Simulation summary

We ran sX-LDA on a (100) film of BeCN₂ (≈9-Å-thick layer, indices in the ordered crystal's lattice basis) and found that its IP is 6.87 eV.

When ordered Ta₀.₂₅Nb₀.₇₅S₂ (R3̄m, rhombohedral) is calculated with rVV10, the bulk modulus B0 is 46 GPa.

We ran GGA-PBEsol on a neutral Cl vacancy in TlGeVCl6 (P312) (27-atom cell, from the pure elements) and found that its ΔEf is 2.30 eV.

When a (101̄0) slab of Sn₂Ga₃RhY₃ (P6̄2m, hexagonal) (film thickness 12.4 Å) is calculated with r²SCAN, the workfunction is 3.40 eV.

When a (110) slab of Pb₄GeTe₅ (I4, tetragonal) (film thickness 7.1 Å) is calculated with HSE, the ⟨dNN⟩ is 2.956 Å, the distance between the top and bottom atomic planes of the slab is 5.379 Å and the min. internuclear distance is 2.779 Å.

We ran LDA on a (100) slab of La₄GeSb (P2₁/m, monoclinic) (film thickness 12.2 Å) (remark: doubtful: it includes the strain energy of another functional's geometry) and found that its surface energy is 1.14 J/m^2.

When AuLaO (P4/nmm, tetragonal) is calculated with HSE12s, the calculated bandgap is 0.29 eV.

We ran HSE on a (110) slab of NiPt₄Co₄ (I4/mmm, tetragonal) (film thickness 11.2 Å) and found that its N(E) within ~0.2 eV of EF is 0.294 states/eV per atom and its spin polarisation near the Fermi level is -22.29 %.

We ran rVV10 on neutral V_Se (site 7 of 7) in ordered In₀.₅Ga₀.₅S₀.₁₂₅Se₀.₈₇₅ (P1, triclinic) (32-atom supercell, elemental reference states) (remark: doubtful: it relaxed to a cell whose proportions differ from the given one's by over 8%) and found that its ΔEf is 1.91 eV.

When the (001) surface of Mn2Pt6Ni (Fmmm) (17.4 Å film) is calculated with r²SCAN (remark: not the ground state), the workfunction is 5.02 eV.

When In substituting for Mo in TaMoS3Te (P2/m) (1 in 4) is calculated with r²SCAN+D3(BJ), the substitutional energy is 3.07 eV.

When the (110) surface of Fe3PtNi2 (P4/mmm) (5.5 Å film) is calculated with GGA-PBEsol (remark: doubtful), the spin polarisation near the Fermi level is -53.80 %.

When Al₃Pd₃PtSi (R3, rhombohedral) is calculated with TPSS, the N(E) within ~0.4 eV of EF is 0.258 states/eV per atom.

We ran HSE on a (110) film of YZr2Ga (about 8 Å thick (on the ordered crystal's own axes)) and found that its workfunction is 3.07 eV.

We ran HSE on a (110) slab of NiZrB₄ (Cmmm, orthorhombic) (film thickness 11.2 Å) and found that its N(E) within ~0.2 eV of EF is 0.232 states/eV per atom.

We ran r²SCAN on Ni_Al in AlPdSrBa (R3m, rhombohedral) (site fraction 1/7) and found that its lattice parameter along the a axis is 4.428 Å, its c-axis lattice parameter is 25.68 Å, its ⟨d⟩ from the doped site to its 3 NNs is 2.593 Å and its ΔV_atom/V_atom is -1.674 %.

We ran HSE on Li₃Pt₃Ca₅Sr (Cm, monoclinic) and found that its formation enthalpy is -0.53 eV/atom.

When a (0001) film of HfSi2 (about 11 Å thick, with Nb for the outermost Hf) is calculated with GGA-PBEsol, the N(E) within ~0.2 eV of EF is 0.635 states/eV per atom.

We ran HISS on Ti_Sc (6-fold site) in IrSc₂ (Fd3̄m, cubic) (site fraction 1/16) and found that its N(E) within ~0.4 eV of EF is 0.681 states/eV per atom.

When the (10-10) surface of LaRhSn (P-62m) (12.8 Å film) is calculated with r²SCAN, the N(E) within ~0.2 eV of EF is 0.648 states/eV per atom.

We ran r²SCAN+rVV10 on Ni₂Zn₁₀Ag₁₅Au₆ (P1, triclinic) (widely separated impurity pair) and found that its N(E) within ~0.4 eV of EF is 0.330 states/eV per atom.

We ran HSEsol on the (100) surface of Ti2NbGe2 (P4/mbm) (13.6 Å film) and found that its N(E) within ~0.2 eV of EF is 0.509 states/eV per atom.

When Sn₂GaY₆ (P6̄2m, hexagonal) is calculated with r²SCAN, the lattice parameter along the a axis is 8.263 Å, the c-axis lattice parameter is 4.321 Å, the calculated density is 5.462 g/cm^3, the ⟨dNN⟩ is 3.131 Å and the min. internuclear distance is 3.025 Å.

When a (100) slab of SnIn₂Ti₅ (I4/mmm, tetragonal) (film thickness 6.2 Å) is calculated with HSE, the calculated bandgap is 0.00 eV.

We ran TASK on the (101) surface of IrRh4Al5 (P4/mmm) (11.7 Å film) and found that its N(E) within ~0.2 eV of EF is 0.369 states/eV per atom.

When ZnCdHgS3 (Cc) is calculated with r²SCAN+D3(BJ)-ATM+SOC, the volume per atom is 23.1 Å³ per atom.

When ordered Sn₀.₁₂₅Ge₀.₈₇₅Se₀.₁₂₅Te₀.₈₇₅ (P1, triclinic) is calculated with HSE, the calculated largest gap near EF is 0.296 eV and the calculated energy separation between the highest filled and lowest empty states is 0.296 eV.

We ran optB88-vdW on a (110) slab of ZnSr₂Ba (P4/mmm, tetragonal) (film thickness 8.4 Å) (remark: doubtful) and found that its N(E) within ~0.2 eV of EF is 0.982 states/eV per atom.

We ran r²SCAN on Al₅RhRu₄ (P4/m, tetragonal) and found that its formation enthalpy is -0.82 eV/atom.

We ran r²SCAN on Ag_Ta in MoTaN (P4/nmm, tetragonal) (site fraction 1/8) and found that its lattice parameter along the a axis is 3.108 Å, its c-axis lattice parameter is 7.756 Å, its ⟨d⟩ from the doped site to its 5 NNs is 2.462 Å and its ΔV_atom/V_atom is 1.242 %.

When neutral Hᵢ in ordered AlP₀.₅As₀.₅ (P1, triclinic) (cell size N_atoms = 32) is calculated with r²SCAN (remark: doubtful: the moment doesn't fit the electron count, so bands are partly filled on this k-mesh), the net spin magnetic moment per cell is 0.785 μB and the highest spin magnetic moment among all atomic sites is 0.179 μB.

When neutral Ni_Ti in CuNi₃Ti₂ (P3̄m1, trigonal) (36-atom supercell, elemental reference states) is calculated with HSE (remark: doubtful: it includes the strain energy of another functional's geometry), the ΔEf is 0.24 eV.